DFT results

compound  system  theory  remark  increase in resistance-area product over the clean boundary [fΩ m²]  resistance-area product [fΩ m²]  ⟨R⟩, average electron reflection probability [%]  specific Landauer conductance (per unit area) [×10¹⁵ S/m²]
Ti substituting for Al at the Σ3 (111)[1-10] symmetric tilt grain boundary in CsCl-type NiAl  3.52 solute atoms per nm²  PBEsol + Landauer transport  the same calculation in r2SCAN missed its lab check on pure metals' clean boundaries; may not be converged  0.24  0.919  49.9  0.5429